DFT results

Calculations on a Fe substitutional on Co (site 1 of 3) in Co2Pt3Ni (space group P4/mmm) (25% Fe) with PBEsol+DMFT yield a largest long-lived d-shell local moment in the paramagnetic state of 2.681 Bohr magnetons and a maximum equal-time d-shell moment of 2.896 Bohr magnetons.